## LaCoAs (#109)
HSE results
enthalpy of formation: -0.75 eV/atom

## MgIrRhAl (#216)
SCAN results
average DOS within approximately ±0.2 eV of the Fermi level: 0.237 states/eV per atom
avg. Fermi velocity vF: 10.47 10⁵ m/s